{"formula": "TaN", "sg": "P-6m2", "case": "Co interstitial", "xc": "RPBE on r2SCAN geometries", "remark": "not checked against measurements", "heat of solution of Co from bulk cobalt [eV]": 6.33}
{"formula": "perovskite CaTiO3 with 1 Ca replaced by La and 1 Ti by Al in a supercell of 8 formula units", "case": "one quasi-random cell, stress-free, space group P1", "xc": "r2SCAN+rVV10", "remark": "not checked against measurements", "mean Ca–X distance (X = bonded atom) [Å]": 2.487, "d_min of Ca bonds [Å]": 2.323, "effective co-ordination number of calcium": 7.9, "max. Ca displacement from ideal site [Å]": 0.27, "mean La–X distance (X = bonded atom) [Å]": 2.555, "d_min of La bonds [Å]": 2.387}
{"formula": "BPSG oxide with atomic ratios B/Si = 3/14 and P/Si = 2/14 (simulation cell Si28B6P4O75)", "case": "one NO molecule, at one cell's bottleneck, in a ring of 4 Si, 1 B, 2 P and 7 O atoms, centred 1.88 Å from the nearest atom of the undisturbed glass, closest contact N to O 2.33 Å", "xc": "r2SCAN+rVV10", "remark": "not checked against measurements; the glass is a bond-switching model; the search can miss sites where the gas takes an electron or reacts", "permeation barrier (highest point on the lowest-barrier path through the glass, relative to the free gas) [eV]": 0.93, "activation energy for diffusion, from the most stable site to the top of the easiest path through the glass [eV]": 1.29, "zero-point energy correction to the permeation barrier [eV]": 0.06}
{"formula": "amorphous In-Ga-Zn oxide (In:Ga:Zn = 1:1:2)", "case": "O atom (bonded to 1 In, 1 Ga and 2 Zn; 3.83 Å from the defect) at interstitial H (charge +1; as a hydroxyl; nearest metals Zn at 2.3 Å, Ga at 2.4 Å, Ga at 2.7 Å, Zn at 2.9 Å and Zn at 3.1 Å)", "xc": "LAK on r2SCAN geometries", "remark": "such values missed their lab check; a learned potential made the glass; includes a lasting rearrangement of the glass", "¹⁷O quadrupole coupling C_Q (eQV_zz/h) [MHz]": -2.21}
{"formula": "amorphous indium-zinc oxide (1:1 In:Zn)", "case": "O atom (bonded to 4 Zn; 2.47 Å from the defect) at interstitial H (charge -1; as H on metal; nearest metals In at 1.8 Å, Zn at 2.3 Å, Zn at 2.7 Å, Zn at 2.9 Å and Zn at 3.0 Å)", "xc": "HSE06 on r2SCAN geometries", "remark": "such values missed their lab check; a learned potential made the glass; usually not the lowest form at this charge; includes a lasting rearrangement of the glass", "¹⁷O quadrupole coupling C_Q (eQV_zz/h) [MHz]": -3.15}
{"formula": "gas-phase reaction GaBr3(OH2) → GaBr3 + H2O", "xc": "CCSD(T)//PBE0-D3(BJ)", "reaction enthalpy for bond cleavage at 298 K [kJ mol⁻¹]": 70.3}
{"formula": "B4 ZnO", "case": "vacancy-Li pair (Vac_Zn–Li_Zn), in the lowest form on its migration path", "xc": "HSE06 hybrid DFT", "remark": "the pair may not be bound; a rival form or path lies close; not checked against measurements", "minimum principal component of the elastic dipole tensor, charge state -3, Fermi level at the valence band maximum (positive for expansion) [eV]": 0.5, "second-largest principal value of the elastic dipole tensor Pij at q = -3 with the Fermi level at the valence band edge (positive sign for expansion) [eV]": 0.7, "largest principal value of the elastic dipole tensor in charge state -3 with the Fermi level at the VBM (positive for lattice expansion) [eV]": 1.2}
{"formula": "BaMgSi", "sg": "P4/nmm", "case": "r2SCAN structure", "xc": "PBEsol + Boltzmann transport with a constant mean free path", "remark": "the same calculation in r2SCAN missed its lab check; the mean Hall coefficient's sign depends on the scattering that is assumed; so anisotropic that a polycrystal's value can lie far from the mean", "295 K Hall concentration (unsigned, from the mean Hall coefficient) [×10²² cm⁻³]": 0.699, "carrier Hall mobility normalised to a mean free path of 1 nm at 295 K [cm²/Vs]": 0.793}